formula & symmetry & method & r2SCAN square-wire resistivity ρ (w = 8 nm, T = 300 K) [uOhm cm] \\
\hline
H$_{2}$LaScSi$_{2}$ & Amm2 & r²SCAN & 39.0 \\
intermetallic TiPd$_{3}$ & I4/mmm & r²SCAN & 19.9 \\
intermetallic LiPtCu$_{2}$ & P4/mmm & r²SCAN & 13.9 \\
WRh3 & P63/mmc & r²SCAN & 25.1 \\
intermetallic LaZn$_{5}$ & P6/mmm & r²SCAN & 31.9 \\
vanadium molybdenum phosphide VMoP$_{2}$ & P-6m2 & r²SCAN & 21.0 \\
lanthanum indium antimonide LaInSb$_{2}$ & Cmcm & r²SCAN & 24.4 \\
B2 InLa & - & r²SCAN & 86.9 \\
intermetallic MgTaOs$_{2}$ & Fm-3m & r²SCAN & 26.6 \\
Mg3Ti2B10 & P6/mmm & r²SCAN & 16.9 \\
strontium palladium hydride SrPdH$_{2}$ & P4/mbm & r²SCAN & 36.6 \\
intermetallic LuGaAl$_{2}$ & P4/mmm & r²SCAN & 23.4 \\
lutetium nickel zinc germanide Lu$_{3}$NiZn$_{3}$Ge$_{2}$ & P-62m & r²SCAN & 60.5 \\
LiIrBeAl & F-43m & r²SCAN & 20.6 \\
sodium nickel antimonide NaNiSb$_{2}$ & P-3m1 & r²SCAN & 29.2 \\
AsLuSTh & R3m & r²SCAN & 57.3 \\